r²SCAN predicts that CdAlAsSe (P3m1) has a formation energy of -0.68 eV/atom.
r²SCAN predicts that Ba5SnBr4 (I4/m) has a formation energy of -1.73 eV/atom.
r²SCAN predicts that Lu2Br5Cl (Pnc2) has a formation energy of -2.15 eV/atom.
r²SCAN predicts that Ta₃Ru₂ (R-3m, #166) has a formation energy of -0.34 eV/atom.